First-principles data

At the r2SCAN level, MnFe$_6$Ge (space group P-6m2, #187) shows an a of 5.246 Å and a c of 4.265 Å. At the r2SCAN level, YInSe$_2$ (space group R-3m, #166) shows an a of 4.138 Å and a c of 23.16 Å. At the PBEsol level, a substitutional cerium impurity at the niobium site (CeNb) in Cu$_3$Nb$_2$O$_8$ (space group P-1, #2) (sublattice concentration 1/4) (remark: not the ground state) shows an a of 5.345 Å, a unit-cell parameter b of 5.445 Å, a c of 6.072 Å, a ⟨d$_{NN}$⟩ (dopant site, 6-fold coordination) of 2.253 Å and a ΔV$_{atom}$/V$_{atom}$ of 3.734 %. At the r2SCAN level, a substitutional sulfur impurity at the tellurium site (STe) (site 1 of 3) in Pt$_3$PdTe$_8$ (space group C2/m, #12) (sublattice concentration 1/24) shows an a of 10.88 Å, a unit-cell parameter b of 8.061 Å, a c of 8.858 Å, a ⟨d$_{NN}$⟩ (dopant site, 3-fold coordination) of 2.497 Å and a ΔV$_{atom}$/V$_{atom}$ of -0.572 %. According to r2SCAN, a substitutional antimony impurity at the tin site (SbSn) in SnGeSi$_2$O$_8$ (space group P2/m, #10) (sublattice concentration 1/4) has an a of 4.389 Å, a unit-cell parameter b of 2.860 Å, a c of 8.852 Å, a ⟨d$_{NN}$⟩ (dopant site, 6-fold coordination) of 2.055 Å and a ΔV$_{atom}$/V$_{atom}$ of 0.933 %. At the r2SCAN level, lead metastannate (space group R-3, #148) shows an a of 5.431 Å and a c of 20.44 Å. According to r2SCAN, Se substituting for S (site 2 of 3) in Ag2CdGeS4 (space group Pmn21) (1 in 16) has an a of 7.797 Å, a unit-cell parameter b of 7.110 Å, a c of 6.686 Å, a ⟨d$_{NN}$⟩ (dopant site, 4-fold coordination) of 2.582 Å and a ΔV$_{atom}$/V$_{atom}$ of 0.769 %. At the r2SCAN level, K$_5$PdO$_2$I (space group P4/mmm, #123) shows an a of 5.301 Å and a c of 9.236 Å. According to r2SCAN, a substitutional rhodium impurity at the molybdenum site (RhMo) in A15 Mo$_3$Ge (sublattice concentration 1/24) has an a of 4.932 Å, a ⟨d$_{NN}$⟩ (dopant site, 14-fold coordination) of 2.872 Å and a ΔV$_{atom}$/V$_{atom}$ of -0.140 %. According to r2SCAN, BaCuSe$_2$ (space group P4/nmm, #129) has an a of 4.641 Å, a c of 9.510 Å, a calculated density of 5.818 g/cm³, an avg. NN distance r$_{NN}$ of 2.648 Å and a minimum distance between any two atoms of 2.406 Å. At the r2SCAN level, a substitutional magnesium impurity at the nickel site (MgNi) in shandite (Ni$_3$Pb$_2$S$_2$) (sublattice concentration 1/12) shows an a of 5.672 Å, a c of 13.72 Å, a ⟨d$_{NN}$⟩ (dopant site, 2-fold coordination) of 2.340 Å and a ΔV$_{atom}$/V$_{atom}$ of 2.409 %. According to r2SCAN, a substitutional mercury impurity at the copper site (HgCu) in CaLaCuTe$_3$ (space group Cmcm, #63) (sublattice concentration 1/6) has an a of 4.350 Å, a unit-cell parameter b of 14.38 Å, a c of 11.97 Å, a ⟨d$_{NN}$⟩ (dopant site, 4-fold coordination) of 2.858 Å and a ΔV$_{atom}$/V$_{atom}$ of 1.022 %.